Simulation summary

Ge_Al in ZnInAlTe₄ (I4̄, #82) (1 out of 5) was studied in PBEsol, where its total magnetization of the cell equals 1 Bohr magnetons and its maximum local spin moment equals 0.128 Bohr magnetons.

Within r2SCAN, N_O (2-fold site) in LuSeO₃Cl (Pnma, #62) (1 out of 12) is found to have a total magnetization of the cell of 1 Bohr magnetons and a maximum local spin moment of 0.557 Bohr magnetons.

Al_Co in CoAu₂AgIn (P3m1, #156) (1 out of 6) was studied in HISS (remark: doubtful), where its total magnetization of the cell equals 10.66 Bohr magnetons.

Within HSE03, Y substituting for Zr (site 1 of 2) in HfZr3O8 (C222) (1 in 12) is found to have a total magnetization of the cell of 1 Bohr magnetons.

Tl_Cd in BaCdS₂ (Pnma, #62) (1 out of 8) was studied in r2SCAN (remark: doubtful), where its total magnetization of the cell equals 1 Bohr magnetons.

Within vdW-DF-cx, Ni substituting for Zn (site 5 of 5) in Cd3Zn5O8 (P3m1) (1 in 15) (remark: doubtful: the moment doesn't fit the electron count, so bands are partly filled on this k-mesh) is found to have a total magnetization of the cell of 2.125 Bohr magnetons and a maximum local spin moment of 1.647 Bohr magnetons.

Se_Br in Cs₂SnBr₂Cl₄ (I4/mmm, #139) (1 out of 8) was studied in r2SCAN+D3(BJ), where its total magnetization of the cell equals 1 Bohr magnetons and its maximum local spin moment equals 0.518 Bohr magnetons.

Within r2SCAN, Be_Ni in 2H-barium nickelate (1 out of 6) is found to have a total magnetization of the cell of 2 Bohr magnetons and a maximum local spin moment of 0.584 Bohr magnetons.

Within r2SCAN+D3(BJ), V_Ga⁰ (site 3 of 5) in Ga₇AlP₈ (Pm, #6) (supercell of 32 atoms) (remark: doubtful: the moment doesn't fit the electron count, so bands are partly filled on this k-mesh) is found to have a total magnetization of the cell of 2.852 Bohr magnetons and a maximum local spin moment of 0.373 Bohr magnetons.

S substituting for O (site 3 of 4) in K6CuSi2O8 (P-1) (4.17% S) was studied in r2SCAN+D3(BJ)-ATM, where its total magnetization of the cell equals 3 Bohr magnetons and its maximum local spin moment equals 0.608 Bohr magnetons.

Within PBEsol, V_Ac⁰ in actinium oxychloride (P4/nmm, #129) (supercell of 24 atoms) is found to have a total magnetization of the cell of 3 Bohr magnetons and a maximum local spin moment of 0.394 Bohr magnetons.

Nb_Mg⁰ in MgNbOsGa (F4̄3m, #216) (supercell of 32 atoms) was studied in AM05 (remark: doubtful: the moment doesn't fit the electron count, so bands are partly filled on this k-mesh), where its total magnetization of the cell equals 0.630 Bohr magnetons and its maximum local spin moment equals 0.207 Bohr magnetons.